RPBE ΔSCF on r2SCAN+rVV10 geometries predicts that a surface Mo atom (bonded to 10 Mo, and to F of the adsorbate; level with the adsorbate-free surface's top heavy atom; one of 5 alike) beside reacted SF4 (split into S (on Mo) and 4 × F (on Mo)) on bare Mo(110) (coverage 0.89 per nm²) (remark: its lab check passed, but had no case like this; other products may be lower) has a BE(Mo 3d5/2) relative to the Fermi edge with single-line experimental calibration of 227.80 eV and a Mo 3d5/2 relative binding energy (substrate line set to zero) of -0.09 eV.

r2SCAN ΔSCF on r2SCAN+rVV10 geometries gives a Mo atom (in C5MoO5; bonded to 5 C, and to O of the surface) of reacted Mo(CO)6 (split into C5MoO5 (on O) and CO (on W)) on W(110) with half a monolayer of O adsorbed at three-fold hollows in a (2×1) pattern (0.88 nm⁻² coverage) (remark: its lab check passed, but had no case like this; its calibration, in a metal, may not carry over; other products may be lower; less sure for a transition metal in a compound) a BE(Mo 3d5/2) relative to the Fermi edge with single-line experimental calibration of 228.10 eV.

PBEsol ΔSCF on r2SCAN+rVV10 geometries predicts that a Mo atom (bonded to 6 F, and to O of the surface) of intact adsorbed MoF6 on hydroxylated hexagonal La2O3(0001), with 10.0 OH per nm² (coverage 0.83 per nm²) (remark: its lab check passed, but had no case like this; one of several forms of this termination; the surface is metastable, as it has a lower form; its calibration, in a metal, may not carry over; a bond of the surface opens; a little less sure, as it converged slowly; less sure for a transition metal in a compound) has a Mo 3d5/2 BE (vs. E_vac of the adsorbate-free surface, one-point calibration to experiment) of 236.86 eV.